- monoclinic HfO2 [P21/c], In–Al complex (InHf–AlHf), charge -1, spin 1/2, about C1 symmetry, nucleus: O with 3 Hf at 2.10 to 2.14 Å and 1 O at 2.15 Å, 2.15 Å from the atom with the most spin: PBEsol on HSE06 geometries (remark: this charge is never the stable one) ¹⁷O hyperfine coupling (A_xx + A_yy + A_zz)/3 -50.0 MHz, ¹⁷O dipolar hyperfine coupling T (A∥ = a_iso + 2T) -59.4 MHz, nuclear quadrupole coupling constant of ¹⁷O -4.76 MHz, Voronoi spin population of the atom 0.373 electrons